compound & symmetry & expt. & method & remark & result \\
\hline
orthorhombic LiNiPtO$_4$ & Imma, orthorhombic & - & DFT-HSE06 & - & calculated smallest direct band-gap energy E$_g$,dir 2.05 eV \\
MgTiPt & P-3m1 & - & DFT-r2SCAN & - & mean net atomic charge of Mg from Bader analysis 1.54 e; mean net atomic charge of Ti from Bader analysis 1.39 e; mean net atomic charge of Pt from Bader analysis -2.93 e \\
trigonal Ba$_3$CaSn$_2$O$_6$ & P$\bar{3}$m1, trigonal & - & DFT-r2SCAN & - & K/G 1.86; P-wave velocity V$_P$ 4.50 km s⁻¹; transverse wave speed c$_T$ 2.52 km s⁻¹; Debye velocity 2.80 km s⁻¹; Debye temp. 312 K; lower limit of lattice thermal conductivity 0.74 W m-1 K-1 \\
Ag2SnF7 & C2/c & - & DFT-r2SCAN & - & Curie-Weiss temperature θ$_{CW}$ 303 K \\
tetragonal Mg$_2$Zr$_2$CuAgAu$_2$ & P$\bar{4}$m2, tetragonal & - & DFT-r2SCAN & - & volume per atom 18.1 Å^3/atom \\
RbNdTa2O7 & P4/mmm & RbNdTa2O7 (phase not stated): band gap 4.54 eV (powder) & DFT-HSE06 & 4f levels left out & calculated bandgap 3.68 eV \\
monoclinic C$_{10}$H$_{12}$Cl$_2$N$_2$ & P2$_1$/c, monoclinic & - & r2SCAN+rVV10 & - & electron effective mass along b 2.5 m_0; c-axis electron effective mass 3.6 m_0 \\
tetragonal ordered IrIn$_{0.2}$Ga$_{0.8}$ & P4/mmm, tetragonal & - & DFT-r2SCAN & - & free-carrier plasma energy without interband screening 4.99 eV; lowest bare plasma energy over all polarisations 4.82 eV; lowest-energy plasmon 19.83 eV; absorptance averaged over the solar spectrum in the opaque limit 45 %; visible transmittance T$_{vis}$ at a film thickness of 10 nm 31 %; width of the photon-energy range with hyperbolic dispersion 0.00 eV \\